| Compound | System | Method | Remark | Result |
|---|---|---|---|---|
| amorphous HfO2 with 6.7×10¹⁴ OH/cm² | reaction C8H11O3Si* + H2O → C8H12O3Si + OH* at a full inhibitor layer of trimethoxy(phenyl)silane (bound by SiPh(OMe)3 + H* → SiC8H11O2* + CH4O; 2.5 per nm²), A = 1.19 nm², P = 10 Pa | transition-state theory on optB88-vdW//r²SCAN+rVV10 | r2SCAN+rVV10 missed its lab check on layers' densities and losses; a higher saddle may lie on the way; an unconfirmed saddle; one patch of a glass that a learned potential made; the loss may only thin the layer; with estimated vibrations | log₁₀ of the net reaction rate per surface site (s⁻¹) at 150 °C, side reactions ignored -4.7; log₁₀ of the net reaction rate per surface site (s⁻¹) at 250 °C, side reactions ignored -3.6; log₁₀ of the net reaction rate per surface site (s⁻¹) at 350 °C, side reactions ignored -2.9; log₁₀ of the net reaction rate per surface site (s⁻¹) at 450 °C, side reactions ignored -2.3 |
| bare TiN(100) | reaction Mo(CO)6 → Mo(CO)5* + CO* at a full inhibitor layer of butanoic acid (bound by nPrCOOH → C4H7O2* + ½ H2; 5.6 per nm²), less one molecule per cell,, 1.78 nm² cell, gas at 10 Pa | transition-state theory on optB88-vdW//r²SCAN+rVV10 | not checked against measurements; a product has no bond to the surface, and might desorb; from a constrained structure, not a true saddle; the product can fall back, so it assumes a further step that takes 1 s; with estimated vibrations | log₁₀ of the net reaction rate per surface site (s⁻¹) at 150 °C, side reactions ignored -22.0; log₁₀ of the net reaction rate per surface site (s⁻¹) at 250 °C, side reactions ignored -20.8; log₁₀ of the net reaction rate per surface site (s⁻¹) at 350 °C, side reactions ignored -20.0 |
| α-cristobalite SiO2(101) with 4.9 Si-H per nm² | bis(ethylbenzene)molybdenum adsorbed, 1.63 nm² cell | optB88-vdW//r²SCAN+rVV10 | not checked against measurements | ΔE_ads for the molecularly adsorbed state (negative = stable) -0.82 eV |
| bare W(110) | tris(tert-butoxy)(hydroxy)silane adsorbed on a full inhibitor layer of aniline (bound by aniline → C6H6N* + ½ H2; 2.7 per nm²), 1.48 nm² cell | transition-state theory on r²SCAN+rVV10 | not checked against measurements; with estimated vibrations | Arrhenius E_des for intact molecular desorption at 250 °C 1.02 eV; log10 of the prefactor of molecular desorption in s⁻¹ at 250 °C 19.7; base-10 logarithm of the rate constant for desorption of the intact molecule in s⁻¹ at 150 °C 7.5; base-10 logarithm of the rate constant for desorption of the intact molecule in s⁻¹ at 250 °C 9.9; base-10 logarithm of the rate constant for desorption of the intact molecule in s⁻¹ at 350 °C 11.4 |